With DFT (r2SCAN), we obtain for the cadmium mercury telluride Cd2Hg3Te5 (No. 44) a volume of 35.4 Å³/atom.
Calculations on the (100) facet of ZrRhAg2 intermetallic (No. 139) (5.7 Å film) with SG4 yield a density of states within about 0.2 eV of the Fermi level of 0.687 states/eV per atom.
Calculations on the (100) surface of CaSc2Zn9 (C2/m) (4.3 Å film) with DFT-PBEsol yield a surface energy of 1.31 J/m2.
With hybrid DFT (HSE06), we obtain for the neutral gold vacancy (site 4 of 7) in manganese gold germanide MnAu14Ge (No. 38) (32-atom cell) a density of states within about 0.4 eV of the Fermi level of 0.289 states/eV per atom, a spin polarisation near the Fermi level of -4.93 % and a largest spin moment on one atom of 4.519 μB.
Calculations on the (001) facet of MoIrAl intermetallic (No. 74) (11.2 Å film) with DFT-PBEsol yield a surface energy of 2.24 J/m2.
Calculations on the (010) surface of SrHN (Cmcm) (12.6 Å film) with hybrid DFT (HSE06) yield a distance between the film's outermost nuclei of 10.94 Å and a shortest distance between two atoms of 1.033 Å.
With DFT-PBEsol, we obtain for Al2Ga2N3As (No. 1) a density of states within about 0.4 eV of the Fermi level of 0.062 states/eV per atom.
Calculations on the (100) facet of barium iridium tin germanide BaIrSnGe (No. 129) (6.3 Å film) with PET-MAD-S 1.6 (machine-learned potential) yield a surface energy of 0.82 J/m2.
With r2SCAN+SOC, we obtain for a neutral H interstitial in IrSn4 (C2/m) (30-atom cell) a density of states within about 0.4 eV of the Fermi level of 0.318 states/eV per atom.
Calculations on a neutral sulfur antisite on the selenium site (site 2 of 5) in a sheet of TaHf2SSe5 (27-atom cell, from the pure elements) with optB88-vdW (remark: doubtful: it includes the strain energy of another functional's geometry) yield a defect formation energy of -0.66 eV.
With DFT-PBEsol, we obtain for the (001) surface of CaIrGa4 (Pmma) (6.9 Å film) a work function of 3.48 eV.
Calculations on Cs2MgI4 (I4/mmm) with HSE03 yield a mean electron mass of 0.43 m_e.
With PET-OMAD-S (machine-learned potential), we obtain for iridium at the platinum position in platinum silicide PtSi2 (No. 58) (1 in 8) a substitution energy of -0.03 eV.
Calculations on the hafnium nickel germanide HfNiGe (No. 216) with DFT-PBEsol yield an elastic constant C44 of 92.64 GPa, a Poisson's ratio (Hill average) of 0.261, a longitudinal speed of sound in a polycrystal of 5.119 km/s, a transverse speed of sound in a polycrystal of 2.912 km/s and an elastic Debye temperature of 380.9 K.
Calculations on V2AgLi3K2O8 (No. 81) with DFT (r2SCAN) yield a volume of 13.1 Å³/atom.
With DFT (r2SCAN), we obtain for the (11-20) facet of MoRu7 intermetallic (No. 187) (4.1 Å film) a surface energy of 3.15 J/m2.